According to HSE06, the (110) surface of V3W [Fm-3m] (8.5 Å film) has a work function φ of 4.91 eV.
According to PBEsol, a (010) slab of RhCu5Al6 [Cmmm] (slab thickness = 18.9 Å) has a work function φ of 4.70 eV.
According to r2SCAN, a (10-10) slab of NiAuIn2 [P-3m1] (slab thickness = 14.4 Å) has a work function φ of 4.01 eV.
At the HSE06 level, the (001) surface of MoIr2 [I41/amd] (11.5 Å film) shows a work function φ of 5.15 eV.
According to PBEsol, a (010) slab of CaIr2B2 [Fddd] (slab thickness = 4.6 Å) has a work function φ of 4.38 eV.
At the r2SCAN level, a (100) slab of Ti2Pt2In [P4/mbm] (slab thickness = 3.7 Å) shows a work function φ of 4.16 eV.
At the PBEsol level, a (100) slab of NdIr2Ge2 [P4/nmm] (slab thickness = 4.2 Å) shows a work function φ of 4.22 eV.
According to r2SCAN, a (100) slab of Mn2CoNi [I-4m2] (slab thickness = 5.2 Å) (remark: doubtful) has a work function φ of 4.02 eV.
At the HSE06 level, the (001) surface of NbNiGe [I4/mmm] (6.4 Å film) (remark: doubtful) shows a work function φ of 3.86 eV.
At the PBEsol level, a (10-10) slab of ScInTe2 [R-3m] (slab thickness = 10.8 Å) shows a work function φ of 3.77 eV.
At the r2SCAN level, a (101) slab of Fe5Co3Pd2 [P4/mmm] (slab thickness = 5.4 Å) shows a work function φ of 4.19 eV.
At the HSE06 level, a (11-20) slab of ScZnIn [P63mc] (slab thickness = 6.7 Å) shows a work function φ of 4.27 eV.
At the HSE06 level, a (10-10) slab of YbAuIn [P-62m] (slab thickness = 6.7 Å) shows a work function φ of 2.97 eV.
According to LDA, a (100) slab of Au4Ag3Sn2 [C2/m] (slab thickness = 4.4 Å) has a work function φ of 4.27 eV.
According to SOGGA, the (11-20) surface of IrB [P-6m2] (7.5 Å film) has a work function φ of 5.37 eV.
According to LDA, the (110) surface of BaZnIn4 [Cmcm] (4.5 Å film) has a work function φ of 3.10 eV.
According to AM05, the (100) surface of Mg6AuGa [I4/mmm] (4.9 Å film) has a work function φ of 3.44 eV.
According to HSE06, a (110) slab of IrAu8 [I4/mmm] (slab thickness = 6.1 Å) has a work function φ of 4.95 eV.
According to r2SCAN, a (001) slab of ZrCo4P2 [P42/mnm] (slab thickness = 5.2 Å) (remark: doubtful) has a work function φ of 4.23 eV.
At the PBEsol level, the (10-11) surface of RhPd4 [R-3m] (7.1 Å film) shows a work function φ of 5.08 eV.
According to r2SCAN, a (110) slab of Pt4Sn [I4/m] (slab thickness = 8.9 Å) has a work function φ of 4.94 eV.
At the optB88-vdW level, a (110) slab of CoNiCu [P4mm] (slab thickness = 5.2 Å) shows a work function φ of 4.65 eV.
According to r2SCAN, a (100) slab of RbCuCl3 [I4/mcm] (slab thickness = 7.0 Å) has a work function φ of 6.54 eV.
At the rVV10 level, the (10-10) surface of U2Co3Si [P63/mmc] (8.7 Å film) shows a work function φ of 3.74 eV.
According to PBEsol, a (101) slab of ordered IrIn0.2Ga0.8 [P4/mmm] (slab thickness = 11.8 Å) has a work function φ of 4.37 eV.
According to PBEsol, a (101) slab of HfNb2Si2 [P4/mbm] (slab thickness = 10.8 Å) has a work function φ of 3.80 eV.
According to r2SCAN, the (110) surface of Ti4Ru5Si [P4/mmm] (8.6 Å film) has a work function φ of 4.62 eV.
At the r²SCAN+rVV10 level, a sheet of HfZrTaS6 shows a work function φ of 5.24 eV.
According to r2SCAN, the (10-10) surface of ScAu5 [P-62m] (4.3 Å film) has a work function φ of 4.91 eV.
At the r²SCAN+SOC level, the (110) surface of TiTaMoRh [F-43m] (4.4 Å film) shows a work function φ of 4.36 eV.
At the PBEsol level, the (010) surface of AlSb [Cm] (4.8 Å film) shows a work function φ of 3.89 eV. Measurements on AlSb (zincblende, F-43m) find a work function of 4.86 eV.
According to r²SCAN+SOC, a (010) slab of Ta5W [Cmmm] (slab thickness = 6.9 Å) has a work function φ of 4.87 eV.